First-principles data

formula & case & theory & remark & result \\
\hline
a-In-Zn-O (cation ratio In:Zn = 2:1) & Zn atom (bonded to 4 O at 1.91 to 2.09 Å), pristine structure from quench run 2 & DFT (r2SCAN) & such values missed their lab check; a learned potential made the glass & C_Q (e²qQ/h) of ⁶⁷Zn 23.9 MHz; electric-field-gradient (EFG) asymmetry η 0.77 \\
Pb-doped rutile TiO2 with 1 Pb replacing Ti and 1 O vacancy per 8 formula units & lowest-energy arrangement identified, zero stress, space group Cm (No. 8), axes of the ideal rutile cell with a ≤ b & DFT-PBEsol & the same calculation in PBEsol on the r2SCAN+rVV10 structure missed its lab check; the rutile cell is partly reconstructed & a-axis high-frequency permittivity ε∞ 6.64; electronic dielectric constant ε∞ along b 6.64; cc component of the high-frequency dielectric tensor ε∞ 7.30 \\